Simulation summary

Within vdW-DF3-opt2, the F$_{8}$Zn$_{2}$Zr(110) surface (C2/m, no. 12) (11.2 Å thick film) (remark: doubtful: it includes the strain energy of another functional's geometry) is found to have an E$_{surf}$ of 0.79 J/m². the InPd$_{2}$Sr(10$\bar{1}$0) surface (P6$_{3}$/mmc, no. 194) (7.9 Å thick film) was studied in r2SCAN+SOC (remark: doubtful: it includes the strain energy of another functional's geometry), where its E$_{surf}$ equals 1.12 J/m². the Ag$_{2}$S$_{3}$Si(100) surface (Cmc2$_{1}$, no. 36) (5.7 Å thick film) was studied in LAK (remark: doubtful: it includes the strain energy of another functional's geometry), where its E$_{surf}$ equals 0.25 J/m². the O$_{4}$TiV(001) surface (C2/m, no. 12) (18.5 Å thick film) was studied in AM05 (remark: doubtful: it includes the strain energy of another functional's geometry), where its E$_{surf}$ equals 0.73 J/m². Within r²SCAN, the Al$_{3}$Cu$_{4}$(11$\bar{2}$0) surface (R3m, no. 160) (6.8 Å thick film) is found to have an E$_{surf}$ of 1.28 J/m². the Co$_{3}$FePt(010) surface (P2$_{1}$/m, no. 11) (7.2 Å thick film) was studied in r²SCAN, where its E$_{surf}$ equals 2.25 J/m². Within PBEsol, the Ru$_{5}$Sc$_{4}$W(101) surface (P4/mmm, no. 123) (12.3 Å thick film) is found to have an E$_{surf}$ of 2.56 J/m². the Co$_{2}$Fe$_{3}$Ni$_{2}$(11$\bar{2}$0) surface (R3m, no. 160) (6.2 Å thick film) was studied in LDA (remark: doubtful: it includes the strain energy of another functional's geometry), where its E$_{surf}$ equals 3.18 J/m².